Relaxed structures from a DFT study of the reaction Si2Cl6* → 2 SiCl3* on Si-terminated tetragonal MoSi2(112) precovered with 3.2 N(CH3)2 per nm²

They can include metastable forms and reference structures, such as a clean host or a free molecule. Learned potentials proposed many of the starting structures, and made any amorphous part.

A slab (C8H24Mo24N4Si60), relaxed in rev-vdW-DF2 with the first 48 atoms held:
120
Lattice="12.8556 0 0 -3.222 9.6417 0 0 0 30" pbc="T T F"
Si 3.178 3.18 6
Si 9.606 3.18 6
Si -0.039 6.394 6
Si 6.389 6.394 6
Si 3.172 9.608 6
Si 9.6 9.608 6
Si 5.609 2.397 6.673
Si 12.036 2.397 6.673
Si 2.392 5.611 6.673
Si 8.82 5.611 6.673
Si -0.825 8.825 6.673
Si 5.603 8.825 6.673
Mo 1.581 1.583 7.321
Mo 8.009 1.583 7.321
Mo 4.793 4.797 7.321
Mo 11.22 4.797 7.321
Mo 1.576 8.011 7.321
Mo 8.004 8.011 7.321
Si 3.982 0.769 7.968
Si 10.41 0.769 7.968
Si 0.765 3.983 7.968
Si 7.193 3.983 7.968
Si 3.977 7.197 7.968
Si 10.404 7.197 7.968
Si 3.196 3.199 8.641
Si 9.624 3.199 8.641
Si -0.02 6.413 8.641
Si 6.407 6.413 8.641
Si 3.191 9.627 8.641
Si 9.619 9.627 8.641
Mo 5.597 2.385 9.289
Mo 12.024 2.385 9.289
Mo 2.38 5.599 9.289
Mo 8.808 5.599 9.289
Mo -0.836 8.813 9.289
Mo 5.591 8.813 9.289
Si 1.57 1.571 9.937
Si 7.997 1.571 9.937
Si 4.781 4.785 9.937
Si 11.209 4.785 9.937
Si 1.564 7.999 9.937
Si 7.992 7.999 9.937
Si 4 0.787 10.609
Si 10.428 0.787 10.609
Si 0.784 4.001 10.609
Si 7.212 4.001 10.609
Si 3.995 7.215 10.609
Si 10.423 7.215 10.609
Mo 6.395 6.416 11.247
Mo 3.194 3.205 11.254
Mo 9.624 3.188 11.251
Mo -0.022 6.41 11.257
Mo 3.195 9.617 11.26
Mo 9.611 9.632 11.261
Si 2.398 5.616 11.838
Si 5.618 8.823 11.841
Si 5.619 2.394 11.873
Si 12.039 2.403 11.86
Si 8.834 5.613 11.865
Si -0.817 8.827 11.869
Si 7.987 1.599 12.745
Si 4.794 4.807 12.715
Si 1.558 8.028 12.736
Si 7.995 8.005 12.746
Si 1.567 1.583 12.762
Si 11.2 4.789 12.788
Mo 4.004 0.802 13.122
Mo 7.219 4.021 13.125
Mo 10.42 7.221 13.124
Mo 10.453 0.809 13.183
Mo 0.795 4.013 13.158
Mo 4.014 7.232 13.177
Si 3.156 3.183 13.827
Si 9.548 3.211 13.839
Si -0.111 6.449 13.846
Si 6.372 6.401 13.825
Si 9.575 9.597 13.846
Si 6.319 0.014 13.866
Si 2.306 5.748 14.278
Si 5.521 9.014 14.288
Si 11.986 2.579 14.496
Si 5.494 2.686 14.48
Si 8.732 5.839 14.487
Si -0.935 9.069 14.482
H 7.659 2.41 16.231
N 5.56 2.592 16.224
N 11.975 2.576 16.237
N 8.712 5.835 16.223
H 1.157 8.227 16.162
N -0.784 9.05 16.224
H -2.145 6.48 16.34
H 10.358 1.237 16.395
H 0.745 3.901 16.375
H 6.736 5.112 16.434
H 3.477 2.7 16.538
H 0.639 0.433 16.581
C 6.79 2.125 16.844
C 0.312 8.342 16.859
H 6.796 1.019 16.957
C 10.988 1.871 17.035
C 0.021 3.395 17.029
C 7.569 5.487 17.047
C 9.906 6.117 16.996
C 4.392 2.386 17.062
C -1.778 9.574 17.138
H 0.011 7.33 17.204
H 4.273 1.324 17.348
H 10.262 5.21 17.525
H 10.333 2.581 17.58
H -0.533 4.166 17.6
H 7.217 6.366 17.622
H 0.677 8.898 17.743
H 1.897 0.677 17.822
H 11.478 1.224 17.788
H 6.909 2.568 17.848
H 0.579 2.776 17.757
H 7.838 4.698 17.774
H 9.701 6.887 17.763
H -2.228 8.781 17.765
H 4.478 2.983 17.989
